DFT results

Sc4ZrRh5 (P4/mmm); r²SCAN; cell volume per atom: 16.8 A^3/atom
triclinic CsMnTe$_2$ (#2); r²SCAN+rVV10; largest on-site spin moment: 4.051 μ_B
hexagonal CaZnPH (#186), (11$\bar{2}$0) surface plane, film thickness 6.0 Å; HSE; specific surface energy: 0.77 J m-2
orthorhombic TaWS$_4$ (#59); rVV10; electronic density of states near the Fermi level (within about 0.4 eV): 0.465 states/eV per atom; modulus of rigidity (Hill average): 32.24 GPa; Young's modulus (Voigt–Reuss–Hill average): 81.46 GPa; Poisson's ratio (Voigt–Reuss–Hill average): 0.264
monoclinic WSnS$_2$Se$_2$ (#8), atomically thin sheet, 1L nanosheet; HSE; electronic density of states near the Fermi level (within about 0.2 eV): 0.233 states/eV per atom
monoclinic La$_3$Ru$_2$Sn$_7$ (#10), V$_{La}$[0] (next to 4 Ru and 10 Sn), 24-atom simulation cell; HSE; electronic density of states near the Fermi level (within about 0.4 eV): 0.462 states/eV per atom
trigonal RuIrPd (#156), (11$\bar{2}$0) surface plane, film thickness 4.1 Å; HSE (remark: doubtful: it includes the strain energy of another functional's geometry); specific surface energy: 2.59 J m-2
trigonal Mg$_2$B (#164), (11$\bar{2}$0) surface plane, film thickness 7.8 Å; r²SCAN; WF: 3.81 eV
orthorhombic Fe$_4$RhNi$_3$ (#51), Pt$_{Ni}$ (site 3 of 3), 1 of 12 replaced; GGA-PBEsol; electronic density of states near the Fermi level (within about 0.4 eV): 1.133 states/eV per atom; near-E$_F$ spin polarization: -10.59 %; net spin magnetization integrated over the cell: 50.45 μ_B; largest on-site spin moment: 2.677 μ_B
trigonal Au$_2$Cu$_4$Sn$_3$Bi$_3$ (#156), Zn$_{Au}$ (next to 6 Bi and 2 Cu), 1 of 6 replaced; r²SCAN; electronic density of states near the Fermi level (within about 0.4 eV): 0.399 states/eV per atom
tetragonal CoCu$_5$Al (#107), (100) surface plane, film thickness 3.9 Å; r²SCAN; mean NN distance: 2.437 Å; slab thickness d between the centres of the outermost atoms: 2.849 Å; shortest interatomic distance: 2.119 Å
cubic LiMgPtSb (#216), (110) surface plane, film thickness 9.1 Å; rMS-RPBEl; WF: 2.41 eV